According to DFT-r2SCAN, the (O$_\text{i}$ + H$_\text{i}$) complex in 4H-SiC (P6$_3$mc, No. 186) (4H polytype, charge -1, Cs symmetry, local vibrational mode: the highest of 4, mainly a stretch of Si-H) (remark: the structure may be metastable in r2SCAN) has a harmonic wavenumber of 2139 cm-1 and a harmonic wavenumber (D in place of the defect's H) of 1532 cm-1.
At the DFT-PBEsol level, the band of the rock of NH2 bonded to Ge (one mode per cell) at the reacting site after the step NH3(g) → NH2* + H* (at the two atoms of one dimer (bare Ge and bare Ge)) on otherwise H-covered Si(001)-2×1 (2.4 nm² cell) (remark: the product may have lower forms) shows a harmonic wavenumber of 850 cm-1.
At the RPBE at r2SCAN's lattice level, the (N$_\text{O}$ + N$_\text{O}$) complex in monoclinic HfO$_2$ (charge +2, at a 3-fold site of O, C1 symmetry, local vibrational mode: the only one, mainly a stretch of N-N) (remark: its lab check passed, but had no case like this; the ground state's spin is unsure) shows a harmonic wavenumber of 1419 cm-1.
At the DFT-PBEsol level, the band of the C-H stretch of CH3 bonded to N (the 2nd highest in wavenumber of 5 such; 4 modes per cell) at the reacting site after the step Hf(NMe2)4 → Hf(NMe2)3* + NMe2* on bare Ru(0001) (1.0 nm² cell) (remark: such values missed their lab check in r2SCAN+rVV10; the product may have lower forms) shows a harmonic wavenumber (intensity-weighted mean) of 2880 cm-1.
According to DFT-r2SCAN, the (H$_\text{i}$ + C$_\text{Al}$) complex in alpha-Al$_2$O$_3$ (charge +2, C1 symmetry, local vibrational mode: the highest of 6, mainly a stretch of O-H) (remark: may depend on the cell's size and k-points; rough, as the stretch pulls hard on its neighbours) has a harmonic wavenumber of 2884 cm-1, a harmonic wavenumber (D in place of the defect's H) of 2107 cm-1 and a harmonic wavenumber (¹⁸O in place of ¹⁶O at an O 1.01 Å from the defect's H) of 2874 cm-1.
At the DFT-HSE06 level, the (H$_\text{i}$ + Sb$_\text{Ge}$) complex in diamond-cubic Ge (at the measured lattice, charge 0, C3v symmetry, local vibrational mode: the highest of 2, mainly a stretch of Ge-H) (remark: the cell may be too small) shows a harmonic wavenumber (64-site cell, one k-point) of 1726 cm-1.
At the r2SCAN+rVV10 level, the band of the rock of CH3 bonded to N (the 2nd highest in wavenumber of 3 such; 3 modes per cell) at the reacting site after the step Si-H* + Hf(NMe2)4 → Si-Hf(NMe2)3* + HNMe2 on hydrogen-covered (100) face of Si$_{0.5}$Ge$_{0.5}$ (2×1 phase, one H bound to each dimer atom) (A$_{cell}$ = 1.2 nm²) (remark: one random arrangement of the alloy; the product may have lower forms) shows a harmonic wavenumber (intensity-weighted mean) of 1148 cm-1 and a harmonic wavenumber with D in place of H of 923 cm-1.
According to DFT-r2SCAN, the (H$_\text{i}$ + B$_\text{N}$) complex in hexagonal BN (at the measured lattice, charge +1, Cs symmetry, local vibrational mode: the 2nd highest of 2, mainly a stretch of B-H) has a harmonic wavenumber of 1920 cm-1, a harmonic wavenumber (96-site cell, one k-point) of 1910 cm-1 and a harmonic wavenumber (¹⁰B in place of ¹¹B at a B 1.30 Å from the defect's H) of 1926 cm-1.